First-principles data

ZnCuF5 (P21/c) by r2SCAN meta-GGA => mean Bader basin volume (Cu) 6.9 Å³, mean Bader basin volume (Zn) 9.0 Å³, mean Bader basin volume (F) 12.9 Å³
Sn4RhLi (I4/mcm) by r2SCAN meta-GGA => mean Bader basin volume (Li) 3.5 Å³, mean Bader basin volume (Rh) 21.1 Å³, mean Bader basin volume (Sn) 25.2 Å³